First-principles data

When a neutral vacant cadmium site (Va_Cd) (site 5 of 7) in Cd7STe6 (R3m, No. 160) (42-atom supercell, elemental reference states) is calculated with TM (remark: doubtful: it includes the strain energy of another functional's geometry), the defect formation energy is 2.66 eV.
We ran PBEsol on a neutral vacant ruthenium site (Va_Ru) in RuRh3 (I4/mmm, No. 139) (32-atom simulation cell, Rh-rich chemical potentials) and found that its defect formation energy is 1.96 eV.